Calculated properties

compound & symmetry & system & method & remark & result \\
\hline
Be2SnGeP4 & I-4 & - & r2SCANh & without LO-TO splitting & highest phonon wavenumber at q = 0 (without LO–TO splitting) 599 cm⁻¹ \\
ordered Hf$_{2.5}$Zr$_{0.5}$C$_{2}$ & C2/m & - & r2SCAN & - & ρ 11.41 g/cm^3; E$_{hull}$ (compound itself excluded from the hull) 78 meV atom⁻¹; atomisation energy per atom 7.68 eV atom⁻¹; density of states at the Fermi level 0.59 per eV per atom \\
N$_{4}$SrTa$_{2}$ & Cmcm & - & HSE06 & - & calculated direct band gap 1.42 eV \\
BiSc$_{3}$Te$_{2}$ & Cmcm & spin-orbit: if heavy & the bands' velocities (r2SCAN, with PBEsol's spin-orbit correction) & - & r2SCAN plasma frequency 3.02 eV \\
GaSnO2 & R-3m & - & r2SCAN & - & ρ 6.90 g/cm^3; E$_{hull}$ (compound itself excluded from the hull) 131 meV atom⁻¹; atomisation energy per atom 4.47 eV atom⁻¹; density of states at the Fermi level 0.10 per eV per atom \\
Ta5S2 & I4/mmm & - & r2SCAN & - & photon-energy span of the hyperbolic band 0.00 eV; CIE 1976 a,b chroma 7; lightness L* 78; a* value -2; b* value 7; smallest principal plasma frequency ħω_p 3.14 eV \\
AuDyIn$_{2}$ & Cmcm & - & isotropic Eliashberg theory in r2SCAN & - & isotropic Eliashberg T$_{c}$ 0.3 K \\
Fe$_{6}$Ge$_{6}$Hf & P6/mmm & transition: Néel & r2SCAN linear response & - & Néel temperature in the mean-field approximation (linear response) 2250 K; θ$_{CW}$ (linear response) 1961 K \\